Calculated properties

| Compound | Space group | System | Method | Remark | Result |
|---|---|---|---|---|---|
| orthorhombic TaZrSiGe | Pmm2, No. 25 | - | BLYP | doubtful: it includes the strain energy of another functional's geometry | E_form -0.1 eV atom⁻¹ |
| trigonal ordered InTe0.5Se0.25S0.25 | P3m1, No. 156 | P3m1 order with 25% unlike pairs | PBE+D3(BJ) | doubtful: the gap is so narrow that the bands may be crossed or inverted | calculated energy band gap 0.1 eV |
| cubic Li-Ag compound Li3Ag | Fm-3m, No. 225 | - | LDA | - | atomic volume 15 Å³/atom |
| C15 Pt2Ca | Fd-3m, No. 227 | - | PBE | - | atomic volume 19 Å³/atom |
| ScInAl2N4 | P-42m | - | PBEsol | - | atomic volume 12 Å³/atom |
| h-BN | P6_3/mmc, No. 194 | at 1 GPa | GFN1-xTB (tight binding) | - | lowest zone-center optical phonon frequency (negative if imaginary) 29.23 cm-1 |
| Ga2SbAsSe3Te3 | - | two-dimensional crystal | r2SCAN | doubtful | EA 5.1 eV |
| rhombohedral GaAuNI | R3m, No. 160 | - | vdW-DF | doubtful | mean Fermi speed 5.868 10⁵ m/s |
| rhombohedral In5Cl9 (indium chloride) | R-3c, No. 167 | -1.2% biaxial strain in the (0001) plane | HSE06 | doubtful: the k-points may have missed a band edge, or a crossing of bands | calculated energy band gap 3.7 eV |
| Ta2NbN3 | P-62m | - | WC | - | DOS within ~0.2 eV of E_F 0.127 states/eV per atom |
| tetragonal ordered AgIn0.5Ga0.5S2 | I-4, No. 82 | -2.4% uniaxial strain along [001] | PET-OMat-S (machine-learned potential) | - | atomic volume 24 Å³/atom |
| Sr2LaRuO6 | R-3 | - | PBEsol | - | maximum atom-resolved spin moment 1.980 Bohr magnetons |
| cubic Ta-Mn-Ru-Al compound TaMnRuAl | F-43m, No. 216 | - | LDA | - | DOS within ~0.2 eV of E_F 0.884 states/eV per atom; mean Fermi speed 2.412 10⁵ m/s; spin polarization near the Fermi level -55.01 %; maximum atom-resolved spin moment 0.708 Bohr magnetons |
| orthorhombic ordered PbTi0.5Zr0.5O3 | Pmm2, No. 25 | - | MACE-MPA-0 (machine-learned potential) | doubtful: it relaxed to a cell whose proportions differ from the given one's by over 8% | E_form -2.5 eV atom⁻¹ |
| tetragonal Y-Mn-Al compound YMnAl | P4/nmm, No. 129 | - | PBEsol | - | calculated energy band gap 0.0 eV |
| monoclinic ordered Ge0.5Si0.5O2 | C2/m, No. 12 | - | PBEsol | - | atomic volume 9 Å³/atom |